First-principles data

We ran r²SCAN on Si: silicon with 1 B and 1 Sn added, and 3 Si removed, in charge state −1, structure adf9e2 and found that its energy relative to the starting structure is -1.18 eV.